Computed values

| Formula | Space group | Theory | Remark | Result |
|---|---|---|---|---|
| BC2Ta | R3m | r²SCAN | doubtful: it includes the strain energy of another functional's geometry | heat of formation 0.47 eV per atom |
| Al2NiW | Fm-3m | r²SCAN | - | D(E) averaged from about 0.2 eV below to about 0.2 eV above E_F 0.769 states/eV per atom; average v_F 3.990 10⁵ m/s |
| Cu2CoSnS4 | I-42m | LDA | - | net magnetic moment μ 0.19 μ_B/atom |
| O3PbZr | Amm2 | GGA-PBE | - | electron effective mass 0.36 m_0 |